DFT results

| crystal | symmetry | case | functional | remark | surface energy [J/m^2] |
|---|---|---|---|---|---|
| ordered Mg0.5Cd0.5S | R-3m, no. 166 | (11-20) surface plane, 3.8-Å-thick slab | r2SCAN | - | 0.62 |
| MnCoKAs2 | I-4m2, no. 119 | (100) surface plane, 3.8-Å-thick slab | PET-OMat-S (machine-learned potential) | - | 0.79 |
| Zn5S3Se2 | R3m | (11-20) surface, 3.9 Å film | LDA | doubtful: it includes the strain energy of another functional's geometry | 0.58 |
| CdAg3 | P63/mmc, no. 194 | (0001) surface plane, 9.5-Å-thick slab | PBE | doubtful: it includes the strain energy of another functional's geometry | 0.65 |
| ordered RuP0.5As0.5 | Pmn21, no. 31 | (100) surface plane, 6.4-Å-thick slab | PBE | doubtful: it includes the strain energy of another functional's geometry | 1.49 |
| NiAsSe | P213, no. 198 | (001) surface plane, 5.9-Å-thick slab | PET-OMat-S (machine-learned potential) | - | 0.44 |
| Fe3Mn | P-6m2, no. 187 | (11-20) surface plane, 4.9-Å-thick slab | PBEsol | doubtful | 3.96 |
| ZnNa2GeO4 | C2221, no. 20 | (010) surface plane, 7.7-Å-thick slab | PBEsol | - | 1.05 |
| WC-type NbN | P-6m2, no. 187 | (11-20) surface plane, 8.7-Å-thick slab | LDA | - | 3.41 |
| RuNiAl2 | P4/mmm | (110) surface, 10.5 Å film | PBE | - | 1.96 |
| antifluorite Rb2Se | Fm-3m, no. 225 | (110) surface plane, 17.2-Å-thick slab | PBE | - | 0.21 |
| ZnPdMg4 | C2/m, no. 12 | (100) surface plane, 20.2-Å-thick slab | PBE | - | 0.74 |
| Al2Cu | P2/m | (001) surface, 6.6 Å film | PET-OMat-S (machine-learned potential) | - | 0.93 |
| hexagonal La2O2S | P-3m1 | (10-11) surface, 9.3 Å film | r2SCAN | - | 0.62 |
| ordered CdS0.5Se0.5 | P4/mmm, no. 123 | (110) surface plane, 5.5-Å-thick slab | LDA | - | 0.36 |
| ordered ZnSe0.5Te0.5 | R3m, no. 160 | (11-20) surface plane, 6.3-Å-thick slab | PET-MAD-S 1.6 (machine-learned potential) | - | 0.39 |
| rock salt SnTe | - | (001) surface plane, 15.7-Å-thick slab | SevenNet-l3i5 (machine-learned potential) | - | 0.17 |
| rock salt ScS | - | (110) surface plane, 3.6-Å-thick slab | CHGNet 0.3.0 (machine-learned potential) | - | 0.63 |
| χ-Co3W | - | (0001) surface plane, 6.1-Å-thick slab | MACE-MPA-0 (machine-learned potential) | - | 2.63 |
| Rb2CO3 | P63/mcm, no. 193 | (10-11) surface plane, 4.1-Å-thick slab | r2SCAN | - | 0.14 |
| PtIrO4 | P-421m, no. 113 | (100) surface plane, 4.6-Å-thick slab | SevenNet-0 (machine-learned potential) | - | 0.87 |
| InAgTe2 | R3m, no. 160 | (11-20) surface plane, 9.3-Å-thick slab | WC | - | 0.22 |
| Ga4PtRhLi2 | R-3m, no. 166 | (10-10) surface plane, 3.8-Å-thick slab | PBE | - | 0.93 |
| ordered InAs0.8Sb0.2 | I-4m2, no. 119 | (100) surface plane, 4.4-Å-thick slab | MACE-MPA-0 (machine-learned potential) | - | 0.38 |